First-principles data

Rb$_{3}$Ni$_{2}$PaO$_{6}$ (C2/m, #12) was studied in hybrid DFT (HSE06), where its largest magnitude of the magnetisation integrated over one Ni-centred atomic sphere equals 1.72 μB.
EuOF (europium oxide fluoride) (P4/nmm, #129) was studied in DFT (r2SCAN), where its NN Eu–O separation equals 2.30 Å and its NN Eu–F separation equals 2.51 Å.
YRhSn$_{3}$ (I4mm, #107) was studied in DFT (r2SCAN), where its average QTAIM atomic volume of Y equals 19.2 Å^3, its average QTAIM atomic volume of Rh equals 23.6 Å^3 and its average QTAIM atomic volume of Sn equals 26.3 Å^3.
LaAgIn (Imm2) was studied in DFT (r2SCAN), where its density of states at the Fermi level equals 0.48 per eV per atom.
CaFeF$_{5}$ (C2/c, #15) was studied in hybrid DFT (HSE06), where its largest magnitude of the magnetisation integrated over one Fe-centred atomic sphere equals 4.09 μB and its largest magnitude of the magnetisation integrated over one F-centred atomic sphere equals 0.11 μB.
Ba$_{2}$Rh$_{5}$Si$_{4}$ (Fmmm, #69) was studied in DFT (r2SCAN), where its average net Bader charge per Ba atom equals 1.28 e, its average net Bader charge per Rh atom equals -0.93 e and its average net Bader charge per Si atom equals 0.51 e.
Within DFT (r2SCAN), CrU$_{2}$N$_{3}$ (Immm, #71) is found to have a total magnetic moment per atom of 0.0 Bohr magnetons per atom.
Sc$_{3}$GeN (Cmcm, #63) was studied in DFT (r2SCAN), where its V$_{zz}$(Ge) equals 10.9 ×10²¹ V/m², its asymmetry parameter η of the Ge EFG tensor equals 0.28, its Ge quadrupolar coupling magnitude equals 51.8 MHz, its maximum germanium nuclear quadrupole resonance (NQR) frequency equals 8.58 MHz, its V$_{zz}$(N) equals -0.65 ×10²¹ V/m² and its asymmetry parameter η of the N EFG tensor equals 0.82.